First-principles data

r²SCAN predicts that BaCaCd2Ag2 (P-3m1) has a resistivity ρ at 300 K of 24 μΩ·cm.
PBEsol predicts that TaRuCo (P6_3/mmc) (-1.5% strain applied along the [0001] axis) (remark: without LO-TO splitting) has an ω_max(Γ) of 285 cm^-1.
PBEsol predicts that HfSn3Zr4N2 (Fmmm) (in the HfTi3Zr4N2 lattice) (remark: doubtful) has a density of states within about 0.2 eV of the Fermi energy of 0.498 states/eV per atom.
TM gives B3 ZnO (+4.5% axial strain along [001] at fixed cross-section) a strain energy of 13.02 meV atom⁻¹ and a σ_uniaxial (tensile > 0) of 7.299 GPa.
PBEsol predicts that YPt2Cu (I4/mmm) has a lowest ω_opt(Γ) (< 0 if imaginary) of 97.91 cm^-1, a phonon contribution to the basal-plane electrical resistivity at 300 K of 9.856 μΩ·cm, a ρ_ph(300 K) along c of 9.896 μΩ·cm, an electron-phonon coupling strength λ of 0.191 and a mean free path l_e of conduction electrons at 300 K of 15.87 nm.
GFN1-xTB (tight binding) predicts that Ti3O (R-3c) (remark: without LO-TO splitting) has an ω_max(Γ) of 307 cm^-1.
PET-OMat-S (machine-learned potential) predicts that MgHg4SeTe4 (Imm2) has a lowest ω_opt(Γ) (< 0 if imaginary) of 19.54 cm^-1.
PBEsol gives LiTaRuGe (F-43m) a theoretical minimum vertical band gap of 1.660 eV.
r²SCAN predicts that Ca5TeSe4 (Immm) (at 1.5 GPa) has an average volume per atom of 27 A^3/atom.
r2SCAN+rVV10 predicts that AgCuGa4 (P4/mmm) has a theoretical electronic band gap of 0.0 eV.
HISS+SOC predicts that TaGeSi (P4/mmm) has a theoretical electronic band gap of 0.0 eV. As measured, TaGeSi (phase not stated) has a band gap of 0 eV (metallic, no gap).
HSEsol gives PdSb2 (Fm-3m) (remark: without LO-TO splitting) an ω_max(Γ) of 123 cm^-1.
PBEsol gives LaTi2Zn (P4/mmm) (in the LaSc2Zn lattice) an average v_F of 2.023 10⁵ m/s, a direction-averaged ω_p of 2.923 eV, a free-carrier plasma energy in the ab plane of 3.087 eV, a c-axis Drude plasma frequency of 2.565 eV, a ρ_0λ averaged over transport directions of 15.36 10⁻¹⁶ Ω m² and a ρλ perpendicular to the c-axis of 13.69 10⁻¹⁶ Ω m².
r²SCAN gives BaCaZnMg (F-43m) a mean free path l_e of conduction electrons at 300 K of 3.066 nm.
PBEsol gives YHf2NbO8 (I-4) (remark: doubtful: the cell is unstable against strain in DFT) an elastic stiffness coefficient c11 of 336.1 GPa, an elastic stiffness coefficient c12 of 110.8 GPa, an elastic stiffness coefficient c13 of 91.46 GPa, an elastic stiffness coefficient c33 of 290.2 GPa and an elastic stiffness coefficient c44 of 30.51 GPa.
LDA (VWN) predicts that YZrIr2Al (I-4m2) has a density of states within about 0.2 eV of the Fermi energy of 0.753 states/eV per atom.